At the PBEsol level, Cu3 Ga1 Ni1 Zr1 (space group R3m) shows a transverse elastic wave velocity in the polycrystal of 2.616 km/s and an elastic-constant Debye temperature TD of 369.7 K.
According to TM, Ag1 Br2 Cl4 Fr2 Y1 (space group I4/mmm) has a computed band gap of 3.7 eV.
According to LDA, CaLaPb6 (space group Fm-3m) has a volume of 28 Å^3/atom.
At the LDA level, Ge2 Si4 Ti2 V1 (space group C222) shows a mean density of states in a window of roughly ±0.2 eV centred on EF of 0.360 states/eV per atom.
At the mTASK level, rock salt MgO (+1.6% strain along the [110] axis, no transverse cell relaxation) shows a computed band gap of 7.4 eV. When unstrained MgO (magnesia, Fm-3m) is measured, the band gap is 7.8 eV.
At the r2SCAN+rVV10 level, Ag1 Cd1 Cu1 Sc1 (space group F-43m) shows a mean density of states in a window of roughly ±0.2 eV centred on EF of 0.579 states/eV per atom and a ⟨vF⟩ of 5.451 10⁵ m/s.
According to HSE06, Fe3N (space group P6322) has a magnetic moment per atom of 2.4 μB per atom. As measured, Fe3N (P6322) has a saturation moment per atom of 1.51 μB (average per Fe atom).
According to HSE12s, Au2 Ba1 Ca1 Mg1 (space group I-4m2) has a mean density of states in a window of roughly ±0.2 eV centred on EF of 0.547 states/eV per atom.
At the HSE12s level, LaAgZnSb2 (space group P3m1) shows a computed minimum direct energy gap of 0.460 eV.
At the PBEsol level, Ag2 Pb1 S1 Te2 (space group Cmc2₁) shows a ΔEf of 0.0 eV per atom.
According to CHGNet 0.3.0 (machine-learned potential), ordered Cu₂ZnSiSe₂.₅S₁.₅ (space group P1) (under +6.75% shear between [001] and [100]) has an E_strained − E_unstrained of 2.451 meV per atom and a shear stress σs of 0.566 GPa.
At the WC level, ordered La₂P₀.₅Sb₀.₅Bi (space group P2/m) shows a mean density of states in a window of roughly ±0.4 eV centred on EF of 0.241 states/eV per atom.
At the BEEF-vdW level, S2 Sc1 Zn1 (space group R-3m) shows a computed band gap of 0.0 eV.
According to PBEsol, Hf4 Mg3 Zr2 (space group P-1) (at 3 GPa) has a lowest optical phonon frequency at Γ (imaginary shown as negative) of 79.64 cm⁻¹.
At the HISS level, Zr2AuB2 (space group Cmmm) shows a mean density of states in a window of roughly ±0.2 eV centred on EF of 0.394 states/eV per atom.
At the PET-MAD-S 1.6 (machine-learned potential) level, Zr3Nb5Pd2 (space group Amm2) shows an elastic-constant Debye temperature TD of 213.7 K.